formula & case & method & remark & result \\
\hline
gas-phase reaction MoO2Br2 + SiCl(OSiH3)3 → MoO2BrCl + SiBr(OSiH3)3 & second reactant: a molecular model of a chloride; surface modeled: silica & transition-state theory with Eckart tunneling on ωB97M-V//ωB97X-D3(BJ) & not checked against measurements & log10 P$_{rxn}$ (per collision, T = 100 °C, high-pressure limit) -23.9; log10 P$_{rxn}$ (per collision, T = 200 °C, high-pressure limit) -20.6; log10 P$_{rxn}$ (per collision, T = 300 °C, high-pressure limit) -18.4; log10 P$_{rxn}$ (per collision, T = 400 °C, high-pressure limit) -16.7 \\
amorphous TiO$_2$ with 4.1×10¹⁴ OH/cm² & reaction [C4H9S]* + Ti(NMe2)4 → NMe2* + [C4H9S]Ti(NMe2)3 (Ti(NMe2)4 = tetrakis(dimethylamido)titanium) at a full inhibitor layer of butanethiol (bound by BuSH + OH* → C4H9S* + H2O; 2.7 per nm²), in-plane cell area 1.46 nm², pressure of the gas 10 Pa & transition-state theory on r²SCAN+rVV10 & not checked against measurements; no saddle was found; one patch of a glass that a learned potential made; the products lie above the transition state; with estimated vibrations & log10 of the reaction probability at 250 °C -2.6 \\
gas-phase reaction NH3 + SiCl(OSiH3)3 → HCl + Si(NH2)(OSiH3)3 & second reactant: a molecular model of a chloride; surface modeled: silica & transition-state theory with Eckart tunneling on ωB97M-V//ωB97X-D3(BJ) & not checked against measurements & log10 P$_{rxn}$ (per collision, T = 100 °C, high-pressure limit) -11.2; log10 P$_{rxn}$ (per collision, T = 200 °C, high-pressure limit) -10.1; log10 P$_{rxn}$ (per collision, T = 300 °C, high-pressure limit) -9.3; log10 P$_{rxn}$ (per collision, T = 400 °C, high-pressure limit) -8.7 \\
clean TiN(100) & reaction [C5H9O2]* + Ru(EtCp)2 → EtCp* + [C5H9O2]Ru(EtCp)* (Ru(EtCp)2 = bis(ethylcyclopentadienyl)ruthenium) at a full inhibitor layer of pivalic acid (bound by tBuCOOH → C5H9O2* + ½ H2; 3.9 per nm²), less one molecule per cell,, in-plane cell area 1.78 nm², pressure of the gas 10 Pa & transition-state theory on optB88-vdW//r²SCAN+rVV10 & not checked against measurements; a lower path may exist; a structure isn't fully relaxed; from a constrained structure, not a true saddle; with estimated vibrations & log10 of the reaction probability at 250 °C -68.9 \\
the gas-phase abstraction Ir(acac)(CO)2 + OH → Ir(CH3C(O)CHC(CH2)O)(CO)2 + H2O & acac: acetylacetonate & transition-state theory with Eckart tunneling on ωB97M-V//ωB97X-D3(BJ) & not checked against measurements & log10 P$_{rxn}$ (per collision, T = 100 °C, high-pressure limit) -3.9; log10 P$_{rxn}$ (per collision, T = 200 °C, high-pressure limit) -3.8; log10 P$_{rxn}$ (per collision, T = 300 °C, high-pressure limit) -3.8; log10 P$_{rxn}$ (per collision, T = 400 °C, high-pressure limit) -3.7 \\
amorphous Al2O3 with 7.2 OH per nm² & reaction O-H* + MoOCl4 → O-MoOCl3* + HCl at a full inhibitor layer of bis(dimethylamino)dimethylsilane (bound by SiMe2(NMe2)2 + H* → SiC4H12N* + C2H7N; 1.8 per nm²), 1.11 nm² cell, gas at 10 Pa & transition-state theory on r²SCAN+rVV10 & not checked against measurements; from a constrained structure, not a true saddle; one patch of a glass that a learned potential made; the products lie above the transition state; the slab has a lower form; with estimated vibrations & log10 of the reaction probability at 400 °C -0.1 \\
gas-phase reaction HfCpCl3 + Si(OH)2(OSiH3)2 → Hf(OSi(OH)(OSiH3)2)Cl3 + CpH & second reactant: a molecular model of a geminal silanol; surface modeled: silica & transition-state theory with Eckart tunneling on ωB97M-V//ωB97X-D3(BJ) & not checked against measurements; another of the model's groups binds in the highest saddle, which may lie too low; part of the path wasn't followed, so the barrier may be higher & log10 P$_{rxn}$ (per collision, T = 100 °C, high-pressure limit) -14.0; log10 P$_{rxn}$ (per collision, T = 200 °C, high-pressure limit) -12.9; log10 P$_{rxn}$ (per collision, T = 300 °C, high-pressure limit) -12.2; log10 P$_{rxn}$ (per collision, T = 400 °C, high-pressure limit) -11.6 \\
gas-phase protolysis CoCp2 + N2H4 → Co(NH2NH)Cp + CpH & - & transition-state theory with Eckart tunneling on ωB97M-V//ωB97X-D3(BJ) & this method missed its lab check on rates & log10 P$_{rxn}$ (per collision, T = 100 °C, high-pressure limit) -22.3; log10 P$_{rxn}$ (per collision, T = 200 °C, high-pressure limit) -18.6; log10 P$_{rxn}$ (per collision, T = 300 °C, high-pressure limit) -16.2; log10 P$_{rxn}$ (per collision, T = 400 °C, high-pressure limit) -14.5 \\
clean molybdenum (110) surface & reaction SiH3(NiPr2) → SiH2(NiPr2)* + H* (SiH3(NiPr2) = (diisopropylamino)silane) at a full inhibitor layer of (dimethylamino)trimethylsilane (bound by SiMe3(NMe2) → SiC5H14N* + ½ H2; 2.0 per nm²), less one molecule per cell,, in-plane cell area 1.54 nm², pressure of the gas 10 Pa & transition-state theory on r²SCAN+rVV10 & not checked against measurements; an upper limit; with estimated vibrations & log10 of the reaction probability at 250 °C 0.0 \\
Pt(CH$_2$CHCH$_2$)$_2$ + Si$_2$H$_6$ → Pt(CH$_2$CHCH$_2$)$_2$(SiH$_3$)$_2$ (gas phase, oxidative addition) & - & transition-state theory with Eckart tunneling on ωB97M-V//ωB97X-D3(BJ) & this method missed its lab check on rates; may be far slower at low pressure & log10 P$_{rxn}$ (per collision, T = 100 °C, high-pressure limit) -11.5; log10 P$_{rxn}$ (per collision, T = 200 °C, high-pressure limit) -10.2; log10 P$_{rxn}$ (per collision, T = 300 °C, high-pressure limit) -9.4; log10 P$_{rxn}$ (per collision, T = 400 °C, high-pressure limit) -8.8 \\
bare Ru(0001) & reaction [C4H11O3P]* + Ru(PhEt)(Et-chd) → [C4H11O3P]Ru(PhEt)* + Et-chd (Ru(PhEt)(Et-chd) = (1-ethyl-1,4-cyclohexadiene)(ethylbenzene)ruthenium) at a full inhibitor layer of butylphosphonic acid (bound by BuPO3H2 → PC4H10O3* + ½ H2; 5.7 per nm²), 1.57 nm² cell, gas at 10 Pa & transition-state theory on r²SCAN+rVV10 & not checked against measurements; from a constrained structure, not a true saddle; its electronic state is in doubt; the reference layer relaxed to a lower form; with estimated vibrations & log10 of the reaction probability at 250 °C -64.0 \\
gas-phase reaction C6H5NH2 + SiCl(OSiH3)3 → HCl + Si(OSiH3)3(NHC6H5) & second reactant: a molecular model of a chloride; surface modeled: silica & transition-state theory with Eckart tunneling on ωB97M-V//ωB97X-D3(BJ) & not checked against measurements & log10 P$_{rxn}$ (per collision, T = 100 °C, high-pressure limit) -14.0; log10 P$_{rxn}$ (per collision, T = 200 °C, high-pressure limit) -12.8; log10 P$_{rxn}$ (per collision, T = 300 °C, high-pressure limit) -12.0; log10 P$_{rxn}$ (per collision, T = 400 °C, high-pressure limit) -11.4 \\
a-MoO$_3$ surface (4.1 OH nm⁻²) representing the native oxide of molybdenum & reaction OH* + Hacac → acac* + H2O (Hacac = acetylacetone (enol)), in-plane cell area 1.46 nm², pressure of the gas 10 Pa & transition-state theory on optB88-vdW//r²SCAN+rVV10 & r2SCAN+rVV10 missed its lab check on sticking probabilities; one patch of a glass that a learned potential made & log10 of the reaction probability at 250 °C -0.2 \\
gas-phase protolysis Al(CH3CH(CH3)O)(CH3)2 + HCOOH → Al(CH3CH(CH3)O)(HCOO)(CH3) + CH4 & - & transition-state theory with Eckart tunneling on ωB97M-V//ωB97X-D3(BJ) & this method missed its lab check on rates; overstated, as the saddle lies below the reactants & log10 P$_{rxn}$ (per collision, T = 100 °C, high-pressure limit) 0.0; log10 P$_{rxn}$ (per collision, T = 200 °C, high-pressure limit) -0.4; log10 P$_{rxn}$ (per collision, T = 300 °C, high-pressure limit) -1.3; log10 P$_{rxn}$ (per collision, T = 400 °C, high-pressure limit) -2.1 \\
clean tungsten (110) surface & reaction Mo(PhEt)2 → C16H19Mo* + H* (by C-H scission; Mo(PhEt)2 = bis(ethylbenzene)molybdenum) at a full inhibitor layer of 3-hexyne (bound by hexyne → C6H9* + ½ H2; 3.4 per nm²), in-plane cell area 1.48 nm², pressure of the gas 10 Pa & transition-state theory on optB88-vdW//r²SCAN+rVV10 & not checked against measurements; a structure isn't fully relaxed; with estimated vibrations & log10 of the reaction probability at 250 °C -14.8 \\
AlN(0001), with NH2 on three in four of the top Al atoms and NH3 on the rest & reaction N-H* + MoO2(acac)2 → N-MoO2(acac)* + Hacac (MoO2(acac)2 = bis(acetylacetonato)dioxomolybdenum), 1.00 nm² cell, gas at 10 Pa & transition-state theory on rev-vdW-DF2//r²SCAN+rVV10 & this method missed its lab check on sticking probabilities; a higher saddle may lie on the way; an unconfirmed saddle; an upper limit; from a constrained structure, not a true saddle; the polar slab has an unscreened field & log10 of the reaction probability at 250 °C -17.5 \\
metathesis reaction TiBr$_4$(g) + SiH$_3$N(CH$_3$)$_2$(g) → Ti(N(CH$_3$)$_2$)Br$_3$(g) + SiH$_3$Br(g) & - & transition-state theory with Eckart tunneling on ωB97M-V//ωB97X-D3(BJ) & not checked against measurements & log10 P$_{rxn}$ (per collision, T = 100 °C, high-pressure limit) -12.4; log10 P$_{rxn}$ (per collision, T = 200 °C, high-pressure limit) -11.1; log10 P$_{rxn}$ (per collision, T = 300 °C, high-pressure limit) -10.2; log10 P$_{rxn}$ (per collision, T = 400 °C, high-pressure limit) -9.6 \\
amorphous Si3N4 with 4.3 NH2 and 4.3 NH per nm² & reaction [C5H7O2]* + Ru(chd)(CO)3 → [C5H7O2]Ru(chd)(CO)2* + CO (Ru(chd)(CO)3 = tricarbonyl(1,3-cyclohexadiene)ruthenium) at a full inhibitor layer of acetylacetone (enol) (bound by Hacac + NH2* → C5H7O2* + NH3; 3.4 per nm²), 1.16 nm² cell, gas at 10 Pa & transition-state theory on r²SCAN+rVV10 & not checked against measurements; its edge-sharing tetrahedra may be unusually reactive; no saddle was found; one patch of a glass that a learned potential made; the products lie above the transition state; the slab has a lower form; with estimated vibrations & log10 of the reaction probability at 250 °C -11.5 \\
gas-phase ligand-exchange reaction WF$_6$ + SiH(CH$_3$)$_3$ → WHF$_5$ + SiF(CH$_3$)$_3$ & - & transition-state theory with Eckart tunneling on ωB97M-V//ωB97X-D3(BJ) & not checked against measurements; part of the path wasn't followed, so the barrier may be higher & log10 P$_{rxn}$ (per collision, T = 100 °C, high-pressure limit) -16.2; log10 P$_{rxn}$ (per collision, T = 200 °C, high-pressure limit) -13.8; log10 P$_{rxn}$ (per collision, T = 300 °C, high-pressure limit) -12.3; log10 P$_{rxn}$ (per collision, T = 400 °C, high-pressure limit) -11.2 \\
gas-phase reaction between Ta(CH$_3$)$_3$Cl$_2$ and SiH$_2$ yielding the insertion product Ta(SiH$_2$CH$_3$)(CH$_3$)$_2$Cl$_2$ & - & transition-state theory with Eckart tunneling on ωB97M-V//ωB97X-D3(BJ) & this method missed its lab check on rates; a lower saddle may exist; may be far slower at low pressure & log10 P$_{rxn}$ (per collision, T = 100 °C, high-pressure limit) -6.4; log10 P$_{rxn}$ (per collision, T = 200 °C, high-pressure limit) -5.9; log10 P$_{rxn}$ (per collision, T = 300 °C, high-pressure limit) -5.5; log10 P$_{rxn}$ (per collision, T = 400 °C, high-pressure limit) -5.2 \\
gas-phase ligand-exchange reaction SiH$_2$Cl$_2$ + Zn(C$_2$H$_5$)$_2$ → SiH$_2$ClCH$_2$CH$_3$ + Zn(C$_2$H$_5$)Cl & - & transition-state theory with Eckart tunneling on ωB97M-V//ωB97X-D3(BJ) & not checked against measurements & log10 P$_{rxn}$ (per collision, T = 100 °C, high-pressure limit) -17.2; log10 P$_{rxn}$ (per collision, T = 200 °C, high-pressure limit) -14.8; log10 P$_{rxn}$ (per collision, T = 300 °C, high-pressure limit) -13.3; log10 P$_{rxn}$ (per collision, T = 400 °C, high-pressure limit) -12.1 \\
gas-phase abstraction Ru(PhEt)(chd) + OH → Ru(cyclo[C(CH2CH2)CHCHCHCHCH])(chd) + H2O & PhEt: ethylbenzene, chd: 1,3-cyclohexadiene & transition-state theory with Eckart tunneling on ωB97M-V//ωB97X-D3(BJ) & not checked against measurements; overstated, as the saddle lies below the reactants & log10 P$_{rxn}$ (per collision, T = 100 °C, high-pressure limit) -3.9; log10 P$_{rxn}$ (per collision, T = 200 °C, high-pressure limit) -4.0; log10 P$_{rxn}$ (per collision, T = 300 °C, high-pressure limit) -4.1; log10 P$_{rxn}$ (per collision, T = 400 °C, high-pressure limit) -4.1 \\
gas-phase abstraction pathway from NiCl$_2$ + H to NiCl + HCl & - & transition-state theory with Eckart tunneling on ωB97M-V//ωB97X-D3(BJ) & not checked against measurements; in ωB97M-V at 300 °C it's limited by collisions, so only an upper bound; overstated, as the saddle lies below the reactants & log10 P$_{rxn}$ (per collision, T = 100 °C, high-pressure limit) 0.0; log10 P$_{rxn}$ (per collision, T = 200 °C, high-pressure limit) 0.0; log10 P$_{rxn}$ (per collision, T = 300 °C, high-pressure limit) 0.0; log10 P$_{rxn}$ (per collision, T = 400 °C, high-pressure limit) 0.0 \\
gas-phase ligand-exchange reaction SiH(CH$_3$)$_3$ + SiH$_2$Cl$_2$ → SiHCl(CH$_3$)$_2$ + SiH$_2$ClCH$_3$ & - & transition-state theory with Eckart tunneling on ωB97M-V//ωB97X-D3(BJ) & not checked against measurements & log10 P$_{rxn}$ (per collision, T = 100 °C, high-pressure limit) -36.9; log10 P$_{rxn}$ (per collision, T = 200 °C, high-pressure limit) -30.3; log10 P$_{rxn}$ (per collision, T = 300 °C, high-pressure limit) -26.1; log10 P$_{rxn}$ (per collision, T = 400 °C, high-pressure limit) -23.0 \\